First-principles data

| compound | space group | functional | E<sub>f</sub> [eV/atom] |
|---|---|---|---|
| RuTaN | P4/nmm | DFT-PBE | -0.57 |
| GaBNSb | Pmn2<sub>1</sub> | DFT-PBEsol | 0.01 |